| Compound | System | Method | Remark | Result |
|---|---|---|---|---|
| SiI<sub>3</sub>OH* → SiI<sub>2</sub>OH* + I* on the Si-terminated (10-11) surface of hexagonal MoSi<sub>2</sub> | - | harmonic transition-state theory on RPBE//rev-vdW-DF2 | - | log10 of the reactive sticking probability at 300 °C -15.7 |
| reaction Ir(acac)3* → Ir(CH3C(O)CC(CH3)O)(acac)2* + H* on Ir(111) precovered with 3.7 NH per nm² | 1.61 nm² cell, acac: acetylacetonate | harmonic transition-state theory on optB88-vdW//rev-vdW-DF2 | the same calculation in rev-vdW-DF2 missed its lab check on clean surfaces' barriers; the layer rearranges into a higher form than its reference, and a lower one may exist; the search may have missed a lower arrangement of the layer; any barrier to entering the layer is left out; may be too fast, as any rise to the separated fragments isn't counted | log10 of the reactive sticking probability at 300 °C, assuming no blocking by the layer -3.4 |
| the reaction Rh(acac)3* → Rh(CH3C(O)CHC(CH2)O)(acac)2* + H* on Rh(111) precovered with 23.5 B per nm² | 1.57 nm² cell, acac: acetylacetonate | harmonic transition-state theory on optB88-vdW//rev-vdW-DF2 | the same calculation in rev-vdW-DF2 missed its lab check on clean surfaces' barriers; the layer has a lower arrangement that the search missed; the surface itself rearranges; the search may have missed a lower arrangement of the layer | log10 of the reactive sticking probability at 300 °C -0.2 |
| scission of surface-bound Mo(C6H6)(CO)3 into surface-bound Mo(CO)3 and C6H6 on Mo(110) predosed with O to 11.4 atoms/nm² | in-plane cell area 1.75 nm² | harmonic transition-state theory on optB88-vdW//rev-vdW-DF2 | the same calculation in rev-vdW-DF2 missed its lab check on clean surfaces' barriers; the layer has a lower arrangement that the search missed; the surface itself rearranges; the layer rearranges into a higher form than its reference, and a lower one may exist; only an estimate, as no saddle converged | log10 of the reactive sticking probability at 300 °C, assuming no blocking by the layer -12.8 |
| the reaction Co(CO)3(NO)* → Co(CO)2(NO)* + CO* on Si-terminated CoSi2(111) | - | harmonic transition-state theory on RPBE//rev-vdW-DF2 | the saddle is mainly another motion than the bond's breaking; a reactant or product has no intact minimum | log10 of the reactive sticking probability at 300 °C -14.8 |
| reaction Ni(acac)2* → Ni(CH3C(O)CC(CH3)O)(acac)* + H* on Al/Ni-terminated NiAl(110) precovered with 2.4 CH3 per nm² | 1.64 nm² cell, acac: acetylacetonate | harmonic transition-state theory on r2SCAN+rVV10//rev-vdW-DF2 | the same calculation in rev-vdW-DF2 missed its lab check on clean surfaces' barriers; any barrier to entering the layer is left out; may be too fast, as any rise to the separated fragments isn't counted | log10 of the reactive sticking probability at 300 °C, assuming no blocking by the layer -3.6 |
| H abstraction from H<sub>2</sub>O* forming OH* and H* on Ru(10-15) functionalized with 1.8 acac per nm² | 1.69 nm² cell, acac: acetylacetonate | harmonic transition-state theory on RPBE//rev-vdW-DF2 | the barrier may be far too high, as the path may not begin at the reactant's lowest pose; any barrier to entering the layer is left out | log10 of the reactive sticking probability at 300 °C, assuming no blocking by the layer -6.4 |
| Al(C<sub>2</sub>H<sub>5</sub>)<sub>3</sub>_ads → Al(C<sub>2</sub>H<sub>5</sub>)<sub>2</sub>_ads + C<sub>2</sub>H<sub>5</sub>_ads on CuAl<sub>2</sub>(001) (θ phase, Al termination, 21.9 preadsorbed Cu/nm²) | surface cell area 1.46 nm² | harmonic transition-state theory on RPBE//rev-vdW-DF2 | the layer has a lower arrangement that the search missed; the surface itself rearranges; counts from the reactant's rearranged layer; the layer is metastable; may be too fast, as any rise to the separated fragments isn't counted | log10 of the reactive sticking probability at 300 °C -6.6 |
| I atom transfer from adsorbed SiI<sub>2</sub> to the Si-terminated NbSi<sub>2</sub>(10-12) surface, leaving SiI* | - | harmonic transition-state theory on optB88-vdW//rev-vdW-DF2 | the same calculation in rev-vdW-DF2 missed its lab check on barriers | log10 of the reactive sticking probability at 300 °C 0.0 |
| reaction Rh(acac)3* → Rh(acac)2* + acac* on Si-terminated MnP-type RhSi(011) (axes b < a < c) precovered with 2.5 N(CH3)2 per nm² | 1.58 nm² cell, acac: acetylacetonate | harmonic transition-state theory on r2SCAN+rVV10//rev-vdW-DF2 | the same calculation in rev-vdW-DF2 missed its lab check on clean surfaces' barriers; a lower path may have been missed; any barrier to entering the layer is left out; may be too fast, as any rise to the separated fragments isn't counted | log10 of the reactive sticking probability at 300 °C, assuming no blocking by the layer -5.2 |
| reaction Si2H6* → 2 SiH3* on Si-terminated C54-TiSi2(111) precovered with 4.4 CH3CH(CH3)O per nm² | surface cell area 1.36 nm² | harmonic transition-state theory on optB88-vdW//rev-vdW-DF2 | the same calculation in rev-vdW-DF2 missed its lab check on clean surfaces' barriers; the layer has a lower arrangement that the search missed; the surface itself rearranges; counts from the reactant's rearranged layer; the top may be too high, as its layer is in a higher form than the reactant's; the search may have missed a lower arrangement of the layer; only an estimate, as no saddle converged | log10 of the reactive sticking probability at 300 °C, assuming no blocking by the layer -16.9 |
| reaction AlH2(Me-amd)* → AlH(Me-amd)* + H* on Al/Ir-terminated IrAl(110) | Me-amd: N,N'-dimethylacetamidinate | harmonic transition-state theory on RPBE//rev-vdW-DF2 | - | log10 of the reactive sticking probability at 300 °C 0.0 |
| elementary step SiCl<sub>4</sub>* → SiCl<sub>3</sub>* + Cl* on NiSi(111) (Ni/Si termination, Si precoverage 2.6 nm⁻²) | surface cell area 1.16 nm² | harmonic transition-state theory on RPBE//rev-vdW-DF2 | may be too fast, as any rise to the separated fragments isn't counted | log10 of the reactive sticking probability at 300 °C -13.5 |
| surface reaction Al(C<sub>2</sub>H<sub>5</sub>)<sub>3</sub>(a) → Al(C<sub>2</sub>H<sub>5</sub>)<sub>2</sub>(a) + C<sub>2</sub>H<sub>5</sub>(a) on Al-terminated RuAl(100) with O preadsorbed at 15.8 atoms nm⁻² | surface cell area 1.07 nm² | harmonic transition-state theory on r2SCAN+rVV10//rev-vdW-DF2 | the same calculation in rev-vdW-DF2 missed its lab check on clean surfaces' barriers; the surface itself rearranges; may include a further rebuilding of the surface; may be too fast, as any rise to the separated fragments isn't counted | log10 of the reactive sticking probability at 300 °C, assuming no blocking by the layer 0.0 |
| reaction Co(iPr-amd)2* → Co(iPr-amd)* + iPr-amd* on Al/Co-terminated CoAl(110) | iPr-amd: N,N'-diisopropylacetamidinate | harmonic transition-state theory on RPBE//rev-vdW-DF2 | the saddle has no imaginary mode on a rigid slab; the program warned about an electronic state; may be bound too weakly, as this method favours another spin; DFT didn't follow the whole path | log10 of the reactive sticking probability at 300 °C -29.5 |